Computed values

Ti$_2$O$_3$ (space group Immm, orthorhombic), start: HSE06
functional: spin-polarised G0W0@HSE06
margin from the conduction edge up to the lowest empty d level by G0W0 from HSE06: 0.00 eV

SrCe$_2$O$_4$ (space group R$\bar{3}$m, rhombohedral), start: HSE06
functional: spin-polarised G0W0@HSE06
margin from the conduction edge up to the lowest empty d level by G0W0 from HSE06: 0.00 eV